formula, space group, method, net magnetization [Bohr magnetons per atom]
rhombohedral CdTe2Tl2, R-3m, r²SCAN+rVV10, 0.00